Calculated properties

ThRu2Si2 (I4/mmm) by r2SCAN → interband ε2 (3 eV) 12, interband ε2 (5 eV) 13